Formula & Space group & System & measured & Functional & Result \\
\hline
PdBaS & Immm & - & - & DFT (r2SCAN) & magnetic moment per atom 0.00 μB/atom \\
NiZnF6 & R-3 & - & - & r²SCAN+rVV10 & shear modulus μ 39 GPa; modulus of elasticity 95 GPa \\
(20-1) PtGe3O8 surface & C2/m & - & - & DFT (PBEsol) & surface energy per unit area 1.07 J m-2 \\
Al6Cd3Pd3Co4 & Pmmm & - & - & a learned potential, on a structure that the potential relaxed and DFT didn't & mean atomic volume of the structure optimised with a machine-learned potential and not with DFT 13.96 Å3/atom; MLIP formation energy (MLIP-relaxed structure, no DFT relaxation) -0.523 eV atom⁻¹; ML-potential decomposition energy (negative if stable, structure relaxed by the potential and not by DFT) 97 meV atom⁻¹ \\
YTe3 & Cmcm & - & - & vdW-DF-cx & magnetic moment per atom 0.00 μB/atom \\
VCu2O4 & I4_1/amd & - & - & r²SCAN+U & magnetic moment per atom 0.14 μB/atom \\
UPb2O5 & P2/c & - & - & HSE06+D3 & magnetic moment per atom 0.00 μB/atom \\
B2SeS & R3m & hydrogen in an interstitial position & - & r²SCAN+rVV10, against HSE06's band edges & donor ionization energy ΔE_D from the conduction band edge 1.60 eV; acceptor ionisation energy (E_A − E_V) 1.19 eV; energy separation between the deepest defect level and the nearest band edge 1.19 eV; E_f(H_i⁺, E_F = E_VBM) 1.39 eV \\
Sr3Zn2As2Se2 & R-3m & - & - & r²SCAN+rVV10 & shear modulus μ 35 GPa; modulus of elasticity 86 GPa \\
perovskite ScGdO3 & - & neutral missing scandium atom, in the scandium-rich limit & - & DFT (r2SCAN) & formation energy E_f 14.59 eV \\
CaYFe2O6 & P21/m & - & - & r²SCAN+U & atomic volume 11.0 Å3/atom \\
(010) orthorhombic MgSiN2 surface & - & - & - & DFT (LDA) & surface energy per unit area 2.30 J m-2 \\
CaLi2K4SiAs4 & I-42m & - & - & r²SCAN+rVV10 & magnetic moment per atom 0.00 μB/atom \\
IrPt20Cu7Au4 & P4/mmm & - & - & DFT (r2SCAN) & magnetic moment per atom 0.00 μB/atom \\
TaTi2CsS6 & P-62m & - & - & DFT (r2SCAN) & density 3.79 g/cm^3; energy relative to competing phases 3 meV atom⁻¹; cohesive energy (E_coh) 5.13 eV atom⁻¹; DOS at the Fermi level 0.43 per eV per atom \\
W2ZrO8 & P-1 & - & W2ZrO8 (cubic, P213): bulk modulus 72.5 GPa & r²SCAN+rVV10 & incompressibility 76 GPa \\
NbBaCN & P4/nmm & - & - & DFT (r2SCAN) & surface energy of the most stable facet and termination 0.47 J m-2; WF of the most easily formed facet in its most stable termination 0.94 eV \\
AgIn23Sb8S48 & Pm & (101) surface & - & DFT (r2SCAN) & surface energy per unit area 0.12 J m-2 \\
Cd2SnO4 & Pbam & - & - & DFT (r2SCAN) & E_f -1.55 eV atom⁻¹ \\
TiV2Mn2 & I4/mmm & (110) surface & - & DFT (r2SCAN) & surface energy per unit area 2.29 J m-2 \\
Ti3NiCu2O8 & P4_332 & - & - & r²SCAN+U & E_f -2.36 eV atom⁻¹ \\
(310) IrGd4Te3 surface & I-43m & - & - & r²SCAN+rVV10 & surface energy per unit area 0.90 J m-2 \\
TiGa2O5 & Cmcm & - & - & hybrid DFT (HSE06) & magnetic moment per atom 0.00 μB/atom \\
Sc6As5Se & P-6m2 & - & - & DFT (r2SCAN) & magnetic moment per atom 0.00 μB/atom \\